DFT results

orthorhombic tridymite (SiO2) [C2221], +1% biaxial strain in the (001) plane; DD-RSH-CAM; theoretical band gap: 11.0 eV; vs lab value: unstrained SiO2 (hexagonal, P3121): band gap = 8.9 eV (direct)
ZnGeS2 [P3m1, No. 156]; r2SCAN+rVV10; hole mass (harmonic mean over directions): 0.752 m_e
Mn2FeGa [P4/mmm, No. 123]; DFT-HSE06 (remark: doubtful: it relaxed to a cell whose proportions differ from the given one's by over 8%); volume: 15 Å³ per atom
In4PAsSb2 [Pmm2, No. 25], +0.5% equibiaxial strain in (001); HSE03; theoretical smallest direct gap: 0.178 eV
Na3Tl2InO6 [C2/m]; MACE-MPA-0 (machine-learned potential); shear modulus (Hill average): 38.91 GPa; Young's modulus (Hill average): 99.08 GPa; Poisson's ratio (Hill average): 0.273; longitudinal speed of sound in a polycrystal: 4.231 km/s; transverse speed of sound in a polycrystal: 2.364 km/s; elastic Debye temperature: 327.6 K
Nb2V3Ni [R-3m, No. 166]; r2SCAN+rVV10; theoretical band gap: 0.0 eV
Rb3TaSe2Po2 [Fmm2]; rev-vdW-DF2; hole mass (harmonic mean over directions): 0.789 m_e
Ta2Nb2CN [P3m1], +1% biaxial strain in the (11-20) plane; HSE12s+SOC; density of states within about 0.2 eV of the Fermi level: 0.328 states/eV per atom; energy relative to the unstrained cell: 4.574 meV/atom; mean in-plane stress, positive in tension: 5.351 GPa
zinc-blende MgSe, +1.5% equibiaxial strain in (001); PET-OMat-S (machine-learned potential); volume: 27 Å³ per atom
Pb2HfOS3 [Immm, No. 71]; LAK; volume: 23 Å³ per atom
Zr2TaNbO8F2 [P2, No. 3], (001) biaxial strain, ε∥ = +2.25%, ε⊥ = 0; DFT-r2SCAN; lowest optical phonon at the zone centre (negative if imaginary): 100.8 cm⁻¹
ordered Rb0.5Cs0.5O3 [Cmmm, No. 65]; DFT-PBEsol; lowest optical phonon at the zone centre (negative if imaginary): 33.41 cm⁻¹